[dielectric-dependent PBE0] amorphous Sc₀.₈Si₀.₂O₁.₆ on Ge (remark: a learned potential made the glass; this method failed its lab check): calculated Eg of the dielectric = 6.487 eV
[dielectric-dependent PBE0] amorphous Ti0.8Be0.2O1.1N0.47 on GaN (remark: a learned potential made the glass): calculated Eg of the dielectric = 3.238 eV
[dielectric-dependent PBE0] amorphous Tm₀.₉Zn₀.₁O₁.₄₅ on Ge (remark: a learned potential made the glass; this method failed its lab check; 4f levels left out): calculated Eg of the dielectric = 5.379 eV
[dielectric-dependent PBE0] amorphous Mg0.6Ca0.4O1 on 4H-SiC (remark: a learned potential made the glass): calculated Eg of the dielectric = 5.334 eV